Simulation summary

Formula; Space group; Method; N(EF) with SOC [per eV per atom]
ZrAu₅Zn₄; P4/mmm, no. 123; r2SCAN; 0.30
Cu4AgSn; F-43m; r2SCAN; 0.38